{"formula": "NiMnO2(OH)", "sg": "Cmc21", "xc": "r2SCAN+U", "remark": "without LO-TO splitting", "ω_max(Γ) [1/cm]": 2969}
{"formula": "scandium iridium oxide (ScIrO4)", "sg": "P2_1/c", "xc": "r²SCAN", "remark": "without LO-TO splitting", "ω_max(Γ) [1/cm]": 706}
{"formula": "VFe", "sg": "Pm-3m", "xc": "r²SCAN", "remark": "without LO-TO splitting", "ω_max(Γ) [1/cm]": 202}
{"formula": "LaCuZnAs2", "sg": "P3m1", "xc": "r²SCAN", "remark": "without LO-TO splitting", "ω_max(Γ) [1/cm]": 213}
{"formula": "Ni(C2H8N2)(C2O4)", "sg": "C2/m", "xc": "r2SCAN+rVV10", "remark": "without LO-TO splitting", "ω_max(Γ) [1/cm]": 3474}
{"formula": "niobium chromium silicide (NbCrSi)", "sg": "P-62m", "xc": "r²SCAN", "remark": "without LO-TO splitting", "ω_max(Γ) [1/cm]": 472}
{"formula": "intermetallic MgZrRhAl", "sg": "F-43m", "xc": "r²SCAN", "remark": "without LO-TO splitting", "ω_max(Γ) [1/cm]": 337}
{"formula": "cesium indium sulfide (Cs4In2S5)", "sg": "P-1", "xc": "r2SCAN+rVV10", "remark": "without LO-TO splitting", "ω_max(Γ) [1/cm]": 352}
{"formula": "Y2(CN2)3", "sg": "R-3c", "xc": "r²SCAN", "remark": "without LO-TO splitting", "ω_max(Γ) [1/cm]": 2257}
{"formula": "In2GeTe6", "sg": "C2/c", "xc": "r2SCAN+rVV10", "remark": "without LO-TO splitting", "ω_max(Γ) [1/cm]": 239}
{"formula": "intermetallic TiRhSn", "sg": "Cm", "xc": "r²SCAN", "remark": "without LO-TO splitting", "ω_max(Γ) [1/cm]": 260}
{"formula": "AuYSrTe2Se", "sg": "Cmcm", "xc": "r2SCAN+rVV10", "remark": "has imaginary modes; without LO-TO splitting", "ω_max(Γ) [1/cm]": 173}
{"formula": "barium nitride (BaN)", "sg": "C2/m", "xc": "r2SCAN+rVV10", "remark": "without LO-TO splitting", "ω_max(Γ) [1/cm]": 1494}
{"formula": "GaAgSiS4", "sg": "I-4", "xc": "r²SCAN", "remark": "without LO-TO splitting", "ω_max(Γ) [1/cm]": 523}
{"formula": "calcium tin sulfide (Ca2SnS3)", "sg": "P-3m1", "xc": "r²SCAN", "remark": "without LO-TO splitting", "ω_max(Γ) [1/cm]": 302}
{"formula": "barium strontium telluride (BaSr3Te4)", "sg": "Pm-3m", "xc": "r2SCAN+rVV10", "remark": "without LO-TO splitting", "ω_max(Γ) [1/cm]": 132}